DFT results

formula & space group & functional & result \\
\hline
potassium calcium copper bromide (K$_2$CaCu$_2$Br$_6$) & C2/m & r2SCAN+rVV10 & electron effective mass m$_e$* along the b direction 0.35 m_0; electron effective mass along a 0.48 m_0; effective electron mass along c* 0.56 m_0 \\
lithium calcium technetium nitride (LiCa$_2$TcN$_4$) & Pmn2$_1$ & r2SCAN meta-GGA & electron effective mass along a 1.7 m_0; electron effective mass m$_e$* along the b direction 2.5 m_0; electron mass parallel to the c-axis 3.8 m_0 \\
Bi4MnFe3O12 & P1 & r2SCAN+U & electron m* at 2° relative to the a axis 3.8 m_0; m$_e$* at 10° from the (010) plane normal 11 m_0 \\
calcium lanthanum gallium oxide (CaLaGa$_3$O$_7$) & Cmm2 & r2SCAN meta-GGA & electron effective mass m$_e$* along the b direction 0.41 m_0; electron effective mass along a 0.42 m_0; electron mass parallel to the c-axis 0.44 m_0 \\
CaB5O7F3 & Cmc21 & r2SCAN meta-GGA & electron effective mass m$_e$* along the b direction 0.57 m_0; electron mass parallel to the c-axis 0.65 m_0; electron effective mass along a 0.72 m_0 \\
Cs2W(O2)4 & P21/c & r2SCAN meta-GGA & electron m* at 3° relative to the a axis 12 m_0; electron effective mass m$_e$* along the b direction 18 m_0 \\
Rb2OsOCl5 & I4mm & r2SCAN+rVV10 & ab-plane effective electron mass 4.8 m_0; electron mass parallel to the c-axis 2.5 m_0 \\
Al$_2$O$_3$ (aluminum oxide) & Pm & r2SCAN meta-GGA & electron effective mass m$_e$* along the b direction 0.43 m_0; electron effective mass along a direction 7° from [10$\bar{1}$] 0.45 m_0; electron effective mass along a direction 10° from [101] 0.48 m_0 \\
AlTlGeO$_4$ & P31c & r2SCAN meta-GGA & ab-plane effective electron mass 0.85 m_0; electron mass parallel to the c-axis 0.78 m_0 \\
RhBiTeO$_6$ & P$\bar{3}$1c & r2SCAN meta-GGA & ab-plane effective electron mass 0.78 m_0; electron mass parallel to the c-axis 0.59 m_0 \\
strontium cerium tantalum nitride (Sr$_2$CeTa$_2$N$_6$) & I4/mmm & r2SCAN meta-GGA & ab-plane effective electron mass 2.0 m_0 \\
chalcophanite (ZnMn$_3$O$_7$·3H$_2$O) & - & r2SCAN+U+rVV10 & ab-plane effective electron mass 2.2 m_0; electron mass parallel to the c-axis 13 m_0 \\
Nd2O2Se & P-3m1 & r2SCAN meta-GGA & ab-plane effective electron mass 0.57 m_0; electron mass parallel to the c-axis 0.82 m_0 \\
LaWBO6 & P21 & r2SCAN meta-GGA & electron effective mass m$_e$* along the b direction 1.2 m_0; electron effective mass along a 2.9 m_0 \\
Li2VF4 & Imma & r2SCAN+U & electron effective mass m$_e$* along the b direction 0.65 m_0; electron effective mass along a 0.69 m_0; electron mass parallel to the c-axis 0.81 m_0 \\
YCr$_4$Cm$_3$O$_{12}$ & Pm & r2SCAN+U & electron effective mass m$_e$* along the b direction 1.1 m_0; m$_e$* along [101] 1.2 m_0; m$_e$* along [10$\bar{1}$] 1.6 m_0 \\
InCr3Se3 & P63/m & r2SCAN meta-GGA & ab-plane effective electron mass 1.9 m_0; electron mass parallel to the c-axis 0.38 m_0 \\
Ti$_2$O$_3$ (titanium sesquioxide) & Immm & r2SCAN+U & electron effective mass m$_e$* along the b direction 1.4 m_0; electron effective mass along a 3.3 m_0; electron mass parallel to the c-axis 3.6 m_0 \\
Ge(SeO3)2 & P21/c & r2SCAN meta-GGA & electron effective mass along a direction 22° from [001] 0.69 m_0; electron effective mass m* along a direction tilted 22° from the reciprocal axis a* 0.93 m_0; electron effective mass m$_e$* along the b direction 2.0 m_0 \\
DyLi$_2$IO$_6$ & R$\bar{3}$ & r2SCAN meta-GGA & ab-plane effective electron mass 1.2 m_0; electron mass parallel to the c-axis 0.72 m_0 \\
calcium bismuth aluminum oxide (Ca$_2$BiAlO$_6$) & P2$_1$/c & r2SCAN meta-GGA & electron effective mass m$_e$* along the b direction 0.62 m_0; electron effective mass at 8° from the normal to the ab plane 0.77 m_0; electron m* at 8° relative to the a axis 0.93 m_0 \\
potassium silver carbide (KAgC$_2$) & P4/mmm & r2SCAN meta-GGA & ab-plane effective electron mass 0.78 m_0; electron mass parallel to the c-axis 0.36 m_0 \\
ordered Hg$_{0.2}$Cd$_{0.8}$F$_2$ & R$\bar{3}$m & r2SCAN meta-GGA & ab-plane effective electron mass 0.45 m_0; electron mass parallel to the c-axis 1.5 m_0 \\
Au$_2$GeS$_3$ & Cmc2$_1$ & r2SCAN+rVV10 & electron effective mass m$_e$* along the b direction 0.32 m_0; electron effective mass along a 0.38 m_0; electron mass parallel to the c-axis 1.1 m_0 \\